Calculated properties

Ni₂Al₃ (P3̄m1, no. 164), brittle cleavage parallel to the (101̄0) crystallographic plane, Ni2Al3-type (D5₁₃), separation across a 1.16 Å interlayer gap, leaving Al outermost on one half and Ni plus Al outermost on the other by PBEsol on rescaled r²SCAN geometries (remark: not checked against measurements) => relaxed W_sep (1×1 cell, total for the two surfaces) 4.01 J m-2, unrelaxed cleavage energy (total for both faces) 4.24 J m-2, maximum traction under rigid separation (estimated at the r2SCAN peak-traction opening) 25.1 GPa
H/Rh(100) with 20.9 H atoms nm⁻² adsorbed on the originally clean surface, simulation cell with a 1.15 nm² cross-section parallel to the surface by r²SCAN+rVV10 (remark: its electronic state is in doubt; r2SCAN+rVV10's magnetism here may be an artefact) => broken backbonds per supercell 0
formation of Si(OH)(OCH₃)(OSiH₃)₂ and H₂SO₄ from Si(OH)(CH₃)(OSiH₃)₂ and S(O)₂(OH)(OOH) in aqueous solution, undissociated solutes at 1 mol L⁻¹ in pure water, no explicit solvent molecules by PBE0-D3(BJ)/SMD//B3LYP-D4 (remark: checked against only a few measurements) => Gibbs free energy change for the reaction at 25 °C -337.9 kJ mol⁻¹
cubic Sc2O3 (Ia-3), N on O's site next to a vacancy of Sc, in its lowest form at each charge by r2SCAN meta-GGA (remark: not checked against measurements) => transition level ε(2+/+) measured from the VBM 1.47 eV, pressure derivative of the (+2/+1) level position above the valence-band maximum -21 meV/GPa, pressure coefficient of E_C − ε(+2/+1) 29 meV/GPa
m-zirconia, pair made of chlorine on the oxygen site and tantalum on the zirconium site, charge +1, spin 1/2, on the O site with 3 Zr at a mean 2.09 Å, about C1 symmetry, nucleus: Zr with 7 O at 2.04 to 2.32 Å, 4.0 Å from the atom with the most spin by HSE06 hybrid DFT (remark: hardly checked against measurements for such a metal; the isotropic part is numerically unsure by about 3 MHz; the isotropic part lacks core polarization) => isotropic component of the ⁹¹Zr hyperfine tensor 4.04 MHz
(0001) surface of β-Si₃N₄ bearing 6.0 NH₂ and 6.0 NH per nm², with 4.0 NH₂ per nm² replaced by F, one impact of a neutral 25 eV Ar atom, incidence ⊥ surface, F 1.43 Å off the incident axis at depth 0.2 Å, H 1.64 Å off it at depth 0.8 Å, slab T = 0 K, depth from the top host atom (+ below, − above) by r²SCAN molecular dynamics (remark: one trajectory, not a mean) => kinetic energy of the target slab 277.3 fs into the simulation 6.48 eV
silicon carbodiimide nitride (Aea2, no. 41), iron on the silicon site by DD-RSH-CAM (remark: less sure for a partly filled d or f shell; this method missed its lab check) => transition level ε(+/0) measured from the VBM 0.91 eV, transition level ε(+/0) measured down from the CBM 6.55 eV, transition level ε(0/−) measured from the VBM 1.64 eV, transition level ε(0/−) measured down from the CBM 5.82 eV, transition level ε(−/2−) measured from the VBM 5.06 eV, transition level ε(−/2−) measured down from the CBM 2.39 eV
diamond cubic Si (Fd-3m), Zn on Si's site next to interstitial F, net spin 2 μB at charge +1 and 1 μB at charge 0 by r2SCAN meta-GGA (remark: the spin is unsure; one charge would lose its carrier to a band; a real capture probably passes through an excited state; from an extrapolated curve; such barriers missed their lab check, and real ones can be far lower) => Marcus barrier for electron capture in charge state +1 2.46 eV, ΔE_b for h⁺ capture (Marcus), initial charge state 0 0.11 eV
bcc tantalum, diffusion of the Cr_Ta-V_Ta complex, path: the lowest for long-range travel by DFT (PBEsol) => activation barrier for hopping 1.42 eV
PF* → F* + P* on tetragonal MoSi₂(110) (Mo/Si-terminated) by RPBE//rev-vdW-DF2 (remark: the saddle is mainly another motion than the bond's breaking) => activation barrier relative to the adsorbed reactant 0.18 eV
amorphous oxide with a metal composition of In:Ga:Zn = 1:3:2, Zn atom (neighbours O at 1.95, 2.01 and 2.08 Å; H at 1.63 Å; nearest metal Zn at 2.64 Å; 1.63 Å from the defect) at an O vacancy holding one H (charge +1; as H on metal; the missing O was bonded to 1 Ga and 3 Zn; nearest metals Zn at 1.9 Å, Zn at 1.9 Å, Ga at 2.4 Å, Zn at 3.0 Å and Ga at 3.4 Å) by r2SCAN meta-GGA (remark: not checked against measurements; a learned potential made the glass; without the cell's charged background, about 0.2 eV higher per unit of positive charge; with the core hole its sign may differ) => initial-state Zn 1s core-level shift (CLS) from the mean Zn binding energy in the defect-free film 0.94 eV, Zn 1s BE shift (initial state only, same atom, defective minus pristine) 0.28 eV
rutile TiO2 with 1 Mg for Ti and 1 W for Ti in 16 formula units, lowest arrangement found, stress-free, space group Fmm2 by HSE06 on r²SCAN+rVV10 geometries (remark: not checked against measurements) => calculated E_g 3.46 eV
amorphous oxide with a metal composition of In:Ga:Zn = 10:1:1, In atom (bonded to 5 O; 3.96 Å from the defect) at an O vacancy holding one H (charge +1; as H on metal; the missing O was bonded to 3 In and 1 Ga; nearest metals Ga at 1.9 Å, In at 2.3 Å, In at 2.5 Å, In at 2.8 Å and In at 3.5 Å) by r2SCAN meta-GGA (remark: not checked against measurements; a learned potential made the glass; without the cell's charged background, about 0.2 eV higher per unit of positive charge; with the core hole its sign may differ) => initial-state In 1s core-level shift (CLS) from the mean In binding energy in the defect-free film 0.31 eV, In 1s BE shift (initial state only, same atom, defective minus pristine) -0.04 eV
Ru₂Al₃ (I4/mmm, no. 139), sulfur in an interstitial position, most favorable position, S surrounded by 2 Al and 4 Ru atoms, with respect to S in gaseous S₂ by PBEsol on rescaled r²SCAN geometries (remark: not checked against measurements) => solution energy without ZPE correction 1.16 eV, impurity solution energy after r2SCAN zero-point correction 1.21 eV
bare Ir(111) surface, band of the wag of CH2 bonded to C and Ir (mixed with the rock of CH3 bonded to C; one mode per cell) at the reacting site before the step Et* + H* → C2H6 (earlier: C2H6 dissociates at a bond to H), cell covering 1.0 square nanometres by r²SCAN+rVV10 => assigned motion's contribution to the vibrational band 63 %
reactant complex of the gas-phase ligand exchange TiHCpCl2 + BH3 → TiH2CpCl + BH2Cl, multiplicity: singlet by ωB97X-D3(BJ) => titanium–chlorine distance for the bond that the reaction cleaves 2.24 Å, Ti-Cl Mayer bond order (bond broken by the reaction) 1.14, boron–hydrogen distance for the bond that the reaction cleaves 1.26 Å, B-H Mayer bond order (bond broken by the reaction) 0.63, Ti–H distance (bond formed in the reaction) 1.91 Å, bond order (Mayer) of the Ti–H bond formed on going from reactants to products 0.32